Simulation summary

Q: What does transition-state theory on rev-vdW-DF2//r2SCAN+rVV10 give for the reaction O-H* + GaMe3 → O-GaMe2* + CH4 (first ligand exchange) on amorphous SiO$_{2}$ with a surface OH density of 4.1 nm⁻² (periodic cell with a 1.45 nm² cross section) (remark: r2SCAN+rVV10 missed its lab check on barriers; one patch of a glass that a learned potential made)?
A: The log10 of the rate of crossing the barrier in s⁻¹ (from the gas at 1 Torr, per free site, 200 °C) is 4.5, the log10 of the rate of crossing the barrier in s⁻¹ (from the gas at 1 Torr, per free site, 300 °C) is 3.8, the log10 of the rate of crossing the barrier in s⁻¹ (from the gas at 1 Torr, per free site, 400 °C) is 3.3, the log10 of the rate constant of crossing the barrier in s⁻¹ (from the adsorbed state, 100 °C) is 10.4, the log10 of the rate constant of crossing the barrier in s⁻¹ (from the adsorbed state, 200 °C) is 10.9 and the log10 of the rate constant of crossing the barrier in s⁻¹ (from the adsorbed state, 300 °C) is 11.2.

Q: What does optB88-vdW//rev-vdW-DF2 give for the reaction Rh(acac)(cod)* + O* → Rh(cyclo[CCH2CH2CHCHCH2CH2CH])(acac)* + OH* on Rh(211) (acac: acetylacetonate, cod: 1,5-cyclooctadiene) (remark: the same calculation in rev-vdW-DF2 missed its lab check)?
A: The activation barrier from the separately adsorbed reactants is 1.10 eV.

Q: What does RPBE ΔSCF on r2SCAN+rVV10 geometries give for a C atom (bonded to 3 H and Si; one of 4 alike) of intact adsorbed SiMe4 on bare RuAl(110) (coverage 1.00 per nm²) (remark: not checked against measurements; the hole is probably overscreened in this small cell; a charge-transfer final state, so the main line may lie higher)?
A: The core-level C 1s binding-energy shift (relative to C bonded to 3 H and Si in gaseous SiMe4, after adding the adsorbate-free surface's work function) is -0.28 eV.

Q: What does rev-vdW-DF2 give for Ti(C$_{6}$H$_{6}$) on the N/Ti-terminated (100) surface of TiN?
A: The net Bader charge on the adsorbate is 0.38 e, the work function change on adsorption (one adsorbate per 1.07 nm²) is 0.12 eV and the highest harmonic wavenumber of the adsorbate is 3123 cm-1.

Q: What does rev-vdW-DF2 give for the reaction Ru(PF3)5(g) → Ru(s) + 5 PF3(g) (remark: this method missed its lab check, putting depositions too far uphill)?
A: The electronic reaction energy is 2.30 eV, the reaction free energy with each gas at 1 bar (200 °C) is -1.16 eV, the reaction free energy with each gas at 1 bar (300 °C) is -1.81 eV and the reaction free energy with each gas at 1 bar (400 °C) is -2.45 eV.

Q: What does r2SCAN give for C$_{i}$ migration in cubic V [Im-3m] (at the highest-energy saddle point for 3D diffusion, C coordinated by 8 V) (remark: run without spin, though r2SCAN would give the crystal moments; rough, from a coarse k-mesh)?
A: The relaxation volume is 7.2 Å³.

Task: estimate the r2SCAN+rVV10 result for single Y atom on freestanding monolayer h-BN with one N vacancy (at the highest point of the minimum-energy path through the sheet) (remark: a lower path may be missing).
Answer: deformation energy of the sheet 11.33 eV

Task: estimate the ωB97M-V//ωB97X-D3(BJ) result for gaseous SiH2(OH2) (name: aquadihydridosilicon).
Answer: change in the cation's energy on relaxing from the neutral's geometry -0.74 eV

Task: estimate the LAK on r2SCAN geometries result for an O atom (bonded to 1 In, 1 Ga and 1 Zn; 2.83 Å from the defect) at an O vacancy holding one H (charge -1; as H on metal; the missing O was bonded to 2 Ga and 1 Zn; nearest metals Zn at 1.6 Å, Ga at 1.8 Å, Ga at 1.9 Å, Zn at 3.2 Å and In at 3.3 Å) in amorphous InGaZnO4 (remark: such values missed their lab check; a learned potential made the glass; it may ionize in a larger cell; metals trap two of the electrons, and in HSE06 such forms are almost never as stable as charge +1).
Answer: quadrupole coupling C_Q of ¹⁷O 3.80 MHz

Task: estimate the PBEsol result for the band of the umbrella of GeH3 bonded to Ge (2 modes per cell) at the reacting site after the step Ge2H6(g) → GeH3* + GeH3* (at the two atoms of one dimer (bare Ge and bare Ge)) on otherwise H-covered Si(001)-2×1 (2.4 nm² cell) (remark: the product may have lower forms).
Answer: harmonic wavenumber (intensity-weighted mean) 728 cm-1

Task: estimate the r2SCAN result for an O atom (bonded to 1 In and 3 Zn; 3.27 Å from the defect) at an O vacancy (charge 0; the missing O was bonded to 1 In, 1 Ga and 2 Zn; nearest metals Ga at 1.7 Å, Zn at 1.7 Å, In at 1.8 Å, Zn at 2.3 Å and In at 3.4 Å) in amorphous In-Ga-Zn oxide (In:Ga:Zn = 1:1:2) (remark: not checked against measurements; a learned potential made the glass; with the core hole its sign may differ).
Answer: initial-state O 1s binding-energy shift (relative to its element's mean in the defect-free film) -0.40 eV and initial-state O 1s binding-energy shift (relative to the same atom without the defect) -0.22 eV

Q: What does PBEsol at r2SCAN's lattice give for Mg on Al's site next to interstitial H in α-Al2O3 [R-3c] (charge 0, C1 symmetry)?
A: The bond length H-O (at the defect) is 1.026 Å and the distance H···O (to the nearest acceptor that the defect's H faces) is 1.652 Å.

Task: estimate the scalar-relativistic r2SCAN result for a free pair of neutral hydrogen and rubidium atoms (lowest unrestricted SCF solution located) (remark: spin-contaminated, so the true ground state's may differ).
Answer: net number of unpaired spins (1 Å apart) 0.00

Task: estimate the HSE06 on r2SCAN geometries result for an In atom (bonded to 5 O; 2.57 Å from the defect) at interstitial H (charge +1; as a hydroxyl; nearest metals Zn at 2.3 Å, Zn at 2.4 Å, In at 2.6 Å, In at 2.6 Å and In at 2.8 Å) in non-crystalline In–Ga–Zn oxide with [In]:[Ga]:[Zn] = 3:1:2 (remark: such values missed their lab check, which had only other elements; a learned potential made the glass).
Answer: quadrupole coupling C_Q of ¹¹⁵In -264 MHz

Q: What does DD-RSH-CAM give for a Ta atom occupying a Ge lattice site in quartz-type GeO$_{2}$ (remark: spin-orbit coupling matters here, and is left out; less sure for a partly filled d or f shell; the host's gap may be too wide; this method missed its lab check)?
A: The transition level above valence band (+1/-1) is 6.88 eV and the transition level below conduction band (+1/-1) is 1.79 eV.

Task: estimate the r2SCAN+rVV10 result for wurtzite ZnO with Ca on 33.3% of the cation sites (stress-free, one quasi-random Zn32Ca16O48 cell) (remark: this method missed its lab check).
Answer: optical permittivity perpendicular to c 3.84 and optical permittivity along c 3.83